Calculated properties

* tetragonal AsAuKNaO$_4$ (#82): SCAN (remark: doubtful: it includes the strain energy of another functional's geometry) energy relative to the composition-weighted average of KNa$_2$AsO$_4$ and KAu$_2$AsO$_4$ in their I$\bar{4}$2m forms 1.296 meV atom⁻¹
* monoclinic Ca$_2$Ga$_3$Al intermetallic (#8), (010) facet, 9.0 Å film: DFT-PBEsol work function 3.77 eV
* Zr2Ti3Ni2 (C2/m), Au substituting for Ni, 1 in 8: DFT-PBEsol N(E) within ~0.4 eV of E$_F$ 1.183 states/eV per atom
* rhombohedral Sc$_4$PtPd$_2$Zn intermetallic (#166), substitutional hafnium impurity at the scandium site (14-fold site), 1 in 16: MACE-MPA-0 (machine-learned potential) ΔE$_{sub}$ 0.47 eV
* monoclinic Cu$_2$GeHgS$_3$Se (#8), substitutional gallium impurity at the mercury site, 1 in 4: DFT-HSE06 (remark: doubtful) total spin moment m$_s$ of the cell 0.250 Bohr magnetons, largest atomic spin magnetic moment 0.044 Bohr magnetons
* HoTl3 (Pm-3m), (111) surface, 8.1 Å film: PET-OMat-S (machine-learned potential) surface energy 0.55 J/m²
* Zr$_2$NiZn$_3$ intermetallic, slab model of the (10$\bar{1}$0) surface, about 9 Å thick (on the ordered crystal's own axes), with Hg for the outermost Zn: HSE12 calculated bandgap energy 0.00 eV
* hexagonal Y$_2$Ag intermetallic (#189): DFT-HSE06 N(E) within ~0.4 eV of E$_F$ 0.537 states/eV per atom
* monoclinic hafnium titanium carbide HfTi$_5$C$_3$ (#12), neutral carbon vacancy (site 2 of 4), 36-atom cell: DFT-HSE06 N(E) within ~0.4 eV of E$_F$ 0.473 states/eV per atom
* rhombohedral tin disulfide (#166): RS-DDH calculated largest energy gap near the Fermi level 2.372 eV, calculated E$_{gap}$ (HOMO-LUMO) 2.372 eV [experimental value: SnS2 (2H): band gap 2.18 eV]
* monoclinic iron arsenide FeAs$_4$ (110) (#12), 10.5 Å film: OFR2 calculated bandgap energy 0.00 eV
* rhombohedral BiSbSe$_2$Te (#160), ultrathin sheet, 1 layer: PET-OMAD-S+D3(BJ) (machine-learned potential) cleaving energy 0.69 J/m²